Task: estimate the r²SCAN+rVV10 result for the reaction In-O-H* + Ti(OMe)4 → In-O-Ti(OMe)3* + MeOH (next cycle's ligand exchange; following O-H* + InMe3 → O-InMe2* + CH4 and then O-InMe2* + H2O → O-InMe(OH)* + CH4 and then O-InMe(OH)* + H2O → O-In(OH)2* + CH4; the grafted In is bonded to one O and one OH of the surface) on α-cristobalite SiO2(101) surface with 4.9 single silanol groups/nm² (1.63 nm² supercell) (remark: the starting surface has a lower form).
Answer: saddle-point distance R(H···O) of the bond formed in the reaction 1.18 Å, saddle-point distance R(Ti···O) of the bond formed in the reaction 1.97 Å, TS bond length of the scissile O-H bond 1.25 Å, TS bond length of the scissile Ti-O bond 2.04 Å and lower bound on the imaginary barrier frequency ω‡ 1033 cm^-1

Task: estimate the r²SCAN+rVV10 result for a free-standing HfO2 slab (parent phase: antipolar orthorhombic Pbca, orientation: (001), cation layers: 6) (Miller indices referred to a 10.0 × 5.2 × 5.0 Å cell, under -1.5% biaxial strain, clean surfaces) (remark: not checked against measurements; it may have no barrier to the lower form; only metastable).
Answer: surface stress f along the 5.14 Å cell axis (f > 0 for tension) -0.71 N/m, in-plane surface stress normal to the 5.14 Å lattice vector (positive = tensile) 2.41 N/m and surface shear stress magnitude along the 5.14 Å cell vector 0.01 N/m

Task: estimate the harmonic transition-state theory on rev-vdW-DF2 result for decomposition of adsorbed HCOOH to adsorbed HCO and adsorbed OH on Mo(110) with 5.3 preadsorbed I atoms per nm² (surface cell area 1.12 nm²) (remark: this method missed its lab check on clean surfaces' barriers; the layer rearranges into a higher form than its reference, and a lower one may exist; any barrier to entering the layer is left out).
Answer: log10 of the reactive sticking coefficient at 300 °C, neglecting site blocking by the layer -0.2

Q: What does HSE06 on r²SCAN geometries give for an O atom (neighbours Zn at 1.96 Å (which has 3 O), Ga at 2.03 Å (3 O), In at 2.13 Å (5 O), Zn at 2.19 Å (4 O); 2.96 Å from the defect) at an O vacancy (charge 0; the missing O was bonded to 2 In, 1 Ga and 1 Zn; nearest metals Ga at 1.6 Å, In at 1.9 Å, Zn at 2.3 Å, In at 2.7 Å and Ga at 3.0 Å) in amorphous In-Ga-Zn oxide (In:Ga:Zn = 1:1:2) (remark: such values missed their lab check; a learned potential made the glass; includes a lasting rearrangement of the glass; the sign means little, as η is near 1)?
A: The ¹⁷O quadrupolar coupling constant C_Q is 3.58 MHz and the quadrupolar asymmetry parameter η_Q is 0.92.